First-principles data

HoHCl₂ in P6₃/mmc, no. 194
functional: r2SCAN+rVV10
formation energy: -2.13 eV/atom

Cu₅Rb₃Se₅ in Imm2, no. 44
functional: r2SCAN+rVV10
formation energy: -0.64 eV/atom

BeSiAsP in Pmm2, temperature: 300
functional: Boltzmann equation in PET-MAD, on a structure that the potential relaxed and DFT didn't
share of the lattice thermal conductivity that is tunnelling between modes at 300 K by the Boltzmann equation in a learned potential: 0.02 %
share of the heat-carrying phonons' scattering that is by four-phonon collisions at 300 K by the Boltzmann equation in a learned potential: 6.9 %
free path beyond which half of the heat is carried at 300 K by the Boltzmann equation in a learned potential: 579.1 nm
lattice thermal conductivity along a at 300 K by the Boltzmann equation in a learned potential: 130.84 W/(m K)
lattice thermal conductivity along b at 300 K by the Boltzmann equation in a learned potential: 144.91 W/(m K)
lattice thermal conductivity along c at 300 K by the Boltzmann equation in a learned potential: 85.34 W/(m K)

Sn₂CuIr₂Zr₂Li in R3m, no. 160
functional: HSE06
calculated least direct gap: 1.03 eV

BeZnGe2As4 in I-42m
functional: r2SCAN
shear modulus: 51 GPa
Young's modulus: 124 GPa

antimony(III) oxyfluoride in P2₁/c, no. 14, gap: HSE06, wavelength: 193, period: 100, width: 30, height: 150
functional: r2SCAN+D4 with the gap of HSE06, with independent particles
film's refractive index n at 193 nm: 2.28
film's extinction coefficient k at 193 nm: 0.77

(C2H6)(CH4)(HCl)2(PBrF2) in P1, (102) surface
functional: r2SCAN+rVV10
remark: perhaps lowered by a distortion
surface energy: 0.09 J/m2

CdHgTe₂(110) surface in F-43m, no. 216
functional: r2SCAN+rVV10
surface energy: 0.32 J/m2